Computed values

[DFT (PBE)] HfWAg2S4 [P3m1], at 1 GPa: lattice parameter along the a axis = 3.329 Å, cell length c = 15.71 Å, calculated density = 7.777 g/cm3, average nearest-neighbor distance ⟨dNN⟩ = 2.487 Å, average distance from the Hf site to its 6 nearest neighbors = 2.527 Å
[DFT-LDA] TaMo5N6 [C2/m], +1% biaxial strain in the (001) plane: lattice parameter along the a axis = 14.82 Å, lattice parameter b = 2.858 Å, cell length c = 5.605 Å, calculated density = 10.42 g/cm3, average nearest-neighbor distance ⟨dNN⟩ = 2.152 Å, min. N–1NN distance = 2.143 Å
[DFT (PBE)] ZrCrCSi [R3m, no. 160], under an applied pressure of 6 GPa: lattice parameter along the a axis = 3.106 Å, cell length c = 18.72 Å, calculated density = 5.841 g/cm3, average nearest-neighbor distance ⟨dNN⟩ = 2.192 Å, average distance from the Zr site to its 3 nearest neighbors = 2.256 Å
[DFT (PBE)] Ge5STe4 [I4/mmm, no. 139]: lattice parameter along the a axis = 4.191 Å, cell length c = 29.53 Å, calculated density = 5.798 g/cm3, average nearest-neighbor distance ⟨dNN⟩ = 2.849 Å, min. S–1NN distance = 2.669 Å, d_max from S to its first coordination shell = 2.963 Å
[rev-vdW-DF2] PtNiSTe [R3m, no. 160]: lattice parameter along the a axis = 3.806 Å, cell length c = 18.79 Å, calculated density = 8.739 g/cm3, average nearest-neighbor distance ⟨dNN⟩ = 2.393 Å
[DFT (PBEsol)] Li3Ag3PAs [P3m1, no. 156]: lattice parameter along the a axis = 4.387 Å, cell length c = 7.816 Å, calculated density = 5.740 g/cm3, average nearest-neighbor distance ⟨dNN⟩ = 2.567 Å, min. Ag–1NN distance = 2.535 Å, d_max from Ag to its first coordination shell = 2.948 Å
[DFT (PBE)] SrSbO3 [Pm-3m, no. 221]: lattice parameter along the a axis = 4.226 Å, calculated density = 5.664 g/cm3, average nearest-neighbor distance ⟨dNN⟩ = 2.288 Å
[DFT (PBEsol)] PbZr3O4F6 [Fm-3m, no. 225], under an applied pressure of 8 GPa: lattice parameter along the a axis = 10.75 Å, calculated density = 7.052 g/cm3, average nearest-neighbor distance ⟨dNN⟩ = 2.151 Å, min. O–1NN distance = 2.115 Å, d_max from O to its first coordination shell = 2.115 Å, volumetric strain = -4.139 %
[r2SCAN meta-GGA] Ag2Cu2Al [Immm], +1.2% biaxial strain in the (100) plane: lattice parameter along the a axis = 2.783 Å, lattice parameter b = 3.722 Å, cell length c = 14.12 Å, calculated density = 8.396 g/cm3, average nearest-neighbor distance ⟨dNN⟩ = 2.661 Å, min. Al–1NN distance = 2.753 Å
[DFT (PBE)] CsCl-type RhIn: lattice parameter along the a axis = 3.239 Å, calculated density = 10.64 g/cm3, average nearest-neighbor distance ⟨dNN⟩ = 2.805 Å; vs experiment: a = 3.2 Å (CsCl type (B2))
[DFT (PBEsol)] Al3PAsSb [Cm, no. 8], (001) plane strained biaxially by +3%: lattice parameter along the a axis = 13.93 Å, lattice parameter b = 4.202 Å, cell length c = 5.627 Å, calculated density = 3.448 g/cm3, average nearest-neighbor distance ⟨dNN⟩ = 2.461 Å, min. As–1NN distance = 2.470 Å
[DFT (PBE)] Mg2CdZnO4 [Pm, no. 6], (001) plane strained biaxially by +1.6%: lattice parameter along the a axis = 5.476 Å, lattice parameter b = 3.414 Å, cell length c = 5.797 Å, calculated density = 4.449 g/cm3, average nearest-neighbor distance ⟨dNN⟩ = 2.022 Å, min. Zn–1NN distance = 1.995 Å
[PBE+D3(BJ)] CaMgCl4 [C2/m, no. 12]: lattice parameter along the a axis = 13.36 Å, lattice parameter b = 3.836 Å, cell length c = 6.706 Å, calculated density = 2.296 g/cm3, average nearest-neighbor distance ⟨dNN⟩ = 2.552 Å, angle between the a and c axes of the conventional cell = 119.8 °
[DFT (PBEsol)] Te-I: lattice parameter along the a axis = 4.314 Å, cell length c = 5.962 Å, calculated density = 6.616 g/cm3, average nearest-neighbor distance ⟨dNN⟩ = 2.912 Å; vs experiment: a = 4.457, c = 5.929 Å (trigonal, 300 K), density = 6.24 g/cm³ (hexagonal-rhombohedral, metallic)
[DFT (PBE)] LaYAl2O6 [I-42m, no. 121], (001) plane strained biaxially by -3%: lattice parameter along the a axis = 5.166 Å, cell length c = 7.800 Å, calculated density = 6.027 g/cm3, average nearest-neighbor distance ⟨dNN⟩ = 1.997 Å, min. O–1NN distance = 1.871 Å, d_max from O to its first coordination shell = 1.950 Å
[PBE+D3(BJ)] TiMoSe2S2 [P-6m2, no. 187], (0001) plane strained biaxially by -1%: lattice parameter along the a axis = 3.240 Å, cell length c = 12.35 Å, calculated density = 5.410 g/cm3, average nearest-neighbor distance ⟨dNN⟩ = 2.468 Å, min. Se–1NN distance = 2.516 Å, d_max from Se to its first coordination shell = 2.516 Å
[DFT-LDA] Cr2S3 [R-3]: lattice parameter along the a axis = 5.673 Å, cell length c = 15.96 Å, calculated density = 4.484 g/cm3, average nearest-neighbor distance ⟨dNN⟩ = 2.304 Å; vs experiment: a = 5.939, c = 16.65 Å (rhombohedral), density = 3.77 g/cm³ (rhombohedral)
[PBE+D3(BJ)] SbTaS4 [Cm, no. 8], under an applied pressure of 4.5 GPa: lattice parameter along the a axis = 11.35 Å, lattice parameter b = 3.368 Å, cell length c = 6.223 Å, calculated density = 6.146 g/cm3, average nearest-neighbor distance ⟨dNN⟩ = 2.466 Å, min. Ta–1NN distance = 2.403 Å
[DFT (PBEsol)] Mo2NbCN2 [Pm, no. 6]: lattice parameter along the a axis = 5.058 Å, lattice parameter b = 2.853 Å, cell length c = 5.176 Å, calculated density = 8.259 g/cm3, average nearest-neighbor distance ⟨dNN⟩ = 2.028 Å, angle between the a and c axes of the conventional cell = 119.0 °
[PBE+D3(BJ)] NbMo3S7Se [P3m1], +0.5% biaxial strain in the (0001) plane: lattice parameter along the a axis = 3.218 Å, cell length c = 24.09 Å, calculated density = 5.258 g/cm3, average nearest-neighbor distance ⟨dNN⟩ = 2.430 Å, min. Nb–1NN distance = 2.447 Å, d_max from Nb to its first coordination shell = 2.448 Å
[PBE+D3(BJ)] gray selenium (Se): lattice parameter along the a axis = 4.057 Å, cell length c = 5.132 Å, calculated density = 5.377 g/cm3, average nearest-neighbor distance ⟨dNN⟩ = 2.443 Å, min. Se–1NN distance = 2.443 Å, d_max from Se to its first coordination shell = 2.443 Å; vs experiment: a = 4.366, c = 4.959 Å (hexagonal, 298 K), density = 4.82 g/cm³ (hexagonal-rhombohedral (grey, metallic))
[DFT (PBE)] Si7C [P-43m, no. 215]: lattice parameter along the a axis = 5.201 Å, calculated density = 2.462 g/cm3, average nearest-neighbor distance ⟨dNN⟩ = 2.141 Å, min. Si–1NN distance = 2.023 Å, d_max from Si to its first coordination shell = 2.338 Å
[DFT (PBEsol)] In3GaP4 [R3m, no. 160], +1.5% uniaxial deformation along [0001]: lattice parameter along the a axis = 4.066 Å, cell length c = 40.67 Å, calculated density = 4.603 g/cm3, average nearest-neighbor distance ⟨dNN⟩ = 2.477 Å, min. P–1NN distance = 2.370 Å, d_max from P to its first coordination shell = 2.569 Å
[DFT (PBE)] CrVSe4 [Imma, no. 74], under an applied pressure of 0.5 GPa: lattice parameter along the a axis = 6.855 Å, lattice parameter b = 7.303 Å, cell length c = 9.960 Å, calculated density = 5.579 g/cm3, average nearest-neighbor distance ⟨dNN⟩ = 2.497 Å, min. Se–1NN distance = 2.493 Å
[rev-vdW-DF2] Mo2Se3Te [P3m1, no. 156]: lattice parameter along the a axis = 3.360 Å, cell length c = 13.27 Å, calculated density = 7.121 g/cm3, average nearest-neighbor distance ⟨dNN⟩ = 2.575 Å, min. Mo–1NN distance = 2.541 Å, d_max from Mo to its first coordination shell = 2.714 Å
[r2SCAN meta-GGA] Cr3Pt [P63/mmc]: lattice parameter along the a axis = 5.371 Å, cell length c = 4.017 Å, calculated density = 11.62 g/cm3, average nearest-neighbor distance ⟨dNN⟩ = 2.455 Å, shortest Pt nearest-neighbor distance = 2.644 Å
[DFT (PBEsol)] CsReN2F2 [C2/c], -1% uniaxial strain along [100]: lattice parameter along the a axis = 9.125 Å, lattice parameter b = 7.988 Å, cell length c = 6.522 Å, calculated density = 5.724 g/cm3, average nearest-neighbor distance ⟨dNN⟩ = 2.005 Å, min. N–1NN distance = 1.743 Å
[DFT (PBEsol)] BeCdNF [P3m1, no. 156], under an applied pressure of 5 GPa: lattice parameter along the a axis = 3.371 Å, cell length c = 5.329 Å, calculated density = 4.890 g/cm3, average nearest-neighbor distance ⟨dNN⟩ = 1.788 Å
[DFT (PBE)] FeCoZnSi [F-43m], at 3 GPa: lattice parameter along the a axis = 5.748 Å, calculated density = 7.284 g/cm3, average nearest-neighbor distance ⟨dNN⟩ = 2.489 Å, min. Co–1NN distance = 2.489 Å, d_max from Co to its first coordination shell = 2.489 Å, volumetric strain = -1.956 %
[DFT (PBEsol)] Mo2IrCu [Pmm2, no. 25], under an applied pressure of 4 GPa: lattice parameter along the a axis = 2.693 Å, lattice parameter b = 4.340 Å, cell length c = 4.736 Å, calculated density = 13.43 g/cm3, average nearest-neighbor distance ⟨dNN⟩ = 2.667 Å, min. Ir–1NN distance = 2.656 Å
[DFT (PBEsol)] GaAlP2 [P3m1]: lattice parameter along the a axis = 3.852 Å, cell length c = 6.339 Å, calculated density = 3.235 g/cm3, average nearest-neighbor distance ⟨dNN⟩ = 2.362 Å, min. Ga–1NN distance = 2.363 Å, d_max from Ga to its first coordination shell = 2.367 Å
[DFT (PBE)] MgZnO2 [P3m1]: lattice parameter along the a axis = 3.297 Å, cell length c = 10.43 Å, calculated density = 4.116 g/cm3, average nearest-neighbor distance ⟨dNN⟩ = 1.996 Å, min. Zn–1NN distance = 2.000 Å, d_max from Zn to its first coordination shell = 2.016 Å